First-principles data

lone S ad-atom on Hf(0001) by RPBE (remark: the same calculation in r2SCAN+rVV10 missed its lab check on barriers; the program warned about an electronic state; the slab's magnetism may be an artefact) => hopping diffusion barrier in the easiest direction 0.282 eV
a single Ag adatom on Mo(100) by r2SCAN+rVV10 (remark: this method missed its lab check on barriers; the slab's magnetism may be an artefact) => hopping diffusion barrier in the easiest direction 0.450 eV, hopping diffusion barrier in the second easiest direction 0.485 eV
a single Zr adatom on Pd(100) by r2SCAN+rVV10 (remark: this method missed its lab check on barriers; the slab's magnetism may be an artefact) => hopping diffusion barrier in the easiest direction 1.256 eV, barrier for exchange with a surface atom 0.549 eV
one Sn adatom on 4H-polytype SiC(0001) with every top Si capped by one H by GGA-PBEsol (remark: the same calculation in r2SCAN+rVV10 missed its lab check on barriers) => hopping diffusion barrier in the easiest direction 0.109 eV
a single V adatom on Si(111), with one F on each top Si atom by GGA-PBEsol (remark: the same calculation in r2SCAN+rVV10 missed its lab check on barriers; an idealized termination) => hopping diffusion barrier in the easiest direction 0.149 eV
adsorbed Mn monomer on compressively strained Rh(111) (1.5%, biaxial) by GGA-PBEsol (remark: not checked against measurements) => hopping diffusion barrier in the easiest direction 0.127 eV
a single Sn adatom on bare NiSi(010), in the setting Pnma, whose b is the shortest axis by RPBE (remark: the same calculation in r2SCAN+rVV10 missed its lab check on barriers; probably depends on the cell's size; the thin slab distorts; the surface is metastable, as it has a lower form) => hopping diffusion barrier in the easiest direction 0.589 eV, hopping diffusion barrier in the second easiest direction 0.697 eV
lone Os ad-atom on Ta(110) by RPBE (remark: the same calculation in r2SCAN+rVV10 missed its lab check on barriers) => hopping diffusion barrier in the easiest direction 0.823 eV
one Mo atom adsorbed on the Ti(0001) slab with an applied equibiaxial tensile strain of 3% by RPBE (remark: not checked against measurements; functionals disagree on its spin) => hopping diffusion barrier in the easiest direction 0.146 eV, barrier for exchange with a surface atom 0.486 eV
isolated Co_ad on Ru(0001) with a 1/4 ML N adlayer by GGA-PBEsol (remark: not checked against measurements; a lower route may have been missed; the added element's arrangement is assumed) => hopping diffusion barrier in the easiest direction 0.514 eV
lone Fe ad-atom on Os(0001) by RPBE (remark: the same calculation in r2SCAN+rVV10 missed its lab check on barriers) => hopping diffusion barrier in the easiest direction 0.287 eV
adsorbed Ir monomer on compressively strained Pt(111) (1.5%, biaxial) by r2SCAN+rVV10 (remark: not checked against measurements) => hopping diffusion barrier in the easiest direction 0.249 eV
adsorbed Ru monomer on compressively strained Au(111) (3%, biaxial) by GGA-PBEsol (remark: not checked against measurements) => hopping diffusion barrier in the easiest direction 0.059 eV
a single Ge adatom on diamond(111), with one H on each top C atom by rev-vdW-DF2 (remark: the same calculation in r2SCAN+rVV10 missed its lab check on barriers; the search for paths was incomplete) => hopping diffusion barrier in the easiest direction 0.045 eV
lone B ad-atom on W(100) by RPBE (remark: the same calculation in r2SCAN+rVV10 missed its lab check on barriers) => hopping diffusion barrier in the easiest direction 2.024 eV, hopping diffusion barrier in the second easiest direction 2.048 eV
single W adatom on monolayer h-BN under 3% of biaxial tension by r2SCAN+rVV10 (remark: this method missed its lab check on barriers; functionals disagree on its spin) => hopping diffusion barrier in the easiest direction 0.008 eV
lone Pt ad-atom on Ag(100) by RPBE (remark: the same calculation in r2SCAN+rVV10 missed its lab check on barriers) => hopping diffusion barrier in the easiest direction 0.966 eV, barrier for exchange with a surface atom 0.357 eV
Zr monomer on bare GaN(10-10) by rev-vdW-DF2 (remark: the same calculation in r2SCAN+rVV10 missed its lab check on barriers; the adatom is metastable, as it's lower once it enters or rearranges the surface; assumes that the spin changes freely along the path) => hopping diffusion barrier in the easiest direction 1.619 eV, hopping diffusion barrier in the second easiest direction 3.960 eV
adsorbed Cl monomer on ML 1T-ZrS2 by GGA-PBEsol (remark: the same calculation in r2SCAN+rVV10 missed its lab check on barriers) => hopping diffusion barrier in the easiest direction 0.406 eV
lone Ge ad-atom on Cu(111) by RPBE (remark: the same calculation in r2SCAN+rVV10 missed its lab check on barriers) => hopping diffusion barrier in the easiest direction 0.061 eV
a single S adatom on bare TaC(100) by r2SCAN+rVV10 (remark: this method missed its lab check on barriers) => hopping diffusion barrier in the easiest direction 0.481 eV
Sn monomer on bare ZrN(100) by r2SCAN+rVV10 (remark: this method missed its lab check on barriers; the program warned about an electronic state) => hopping diffusion barrier in the easiest direction 1.468 eV
a single Si adatom on Ir(100) by RPBE (remark: the same calculation in r2SCAN+rVV10 missed its lab check on barriers) => hopping diffusion barrier in the easiest direction 1.177 eV, barrier for exchange with a surface atom 1.064 eV
a single Re adatom on monolayer 1T-SnS2 by rev-vdW-DF2 (remark: the same calculation in r2SCAN+rVV10 missed its lab check on barriers; the adatom is metastable, as it's lower once it enters or rearranges the surface; it may sink or react before it hops) => hopping diffusion barrier in the easiest direction 2.160 eV
single Ga adatom on one-layer MoTe2 by GGA-PBEsol (remark: the same calculation in r2SCAN+rVV10 missed its lab check on barriers) => hopping diffusion barrier in the easiest direction 0.211 eV
adsorbed In monomer on ML 1T-PtSe2 by r2SCAN+rVV10 (remark: this method missed its lab check on barriers; may depend on the cell and k-mesh) => hopping diffusion barrier in the easiest direction 0.163 eV
Cu/H/Ge(100)-(2×1) (single Cu adatom, one H per dimer atom) by GGA-PBEsol (remark: the same calculation in r2SCAN+rVV10 missed its lab check on barriers; the adatom is metastable, as it's lower once it enters or rearranges the surface; it may sink or react before it hops) => hopping diffusion barrier in the easiest direction 0.250 eV, hopping diffusion barrier in the second easiest direction 0.553 eV
isolated Al adatom on Al(111) with 0.25 ML of Pd substituted into the surface layer by GGA-PBEsol (remark: not checked against measurements; the added element's arrangement is assumed) => hopping diffusion barrier in the easiest direction 0.779 eV, barrier for exchange with a surface atom 0.288 eV
lone Sn ad-atom on Nb(110) by r2SCAN+rVV10 (remark: this method missed its lab check on barriers) => hopping diffusion barrier in the easiest direction 0.261 eV
N monomer on bare RuAl(110) by r2SCAN+rVV10 (remark: this method missed its lab check on barriers; the program warned about an electronic state; the slab's magnetism may be an artefact) => hopping diffusion barrier in the easiest direction 1.282 eV
Al monomer on bare InAs(110) by r2SCAN+rVV10 (remark: this method missed its lab check on barriers; a lower site may have been missed; the adatom is metastable, as it's lower once it enters or rearranges the surface) => hopping diffusion barrier in the easiest direction 0.355 eV, hopping diffusion barrier in the second easiest direction 0.681 eV
isolated Pd adatom on clean m-HfO2(-111) by rev-vdW-DF2 (remark: the same calculation in r2SCAN+rVV10 missed its lab check on barriers) => hopping diffusion barrier in the easiest direction 0.541 eV